Calculated properties

Calculations on Mg4Se3S [Pm-3m] with PBEsol+D3(BJ) (remark: doubtful: it includes the strain energy of another functional's geometry) yield a ΔH_mix relative to MgS (Fm-3m) and MgSe (Fm-3m) of 15.87 meV/atom.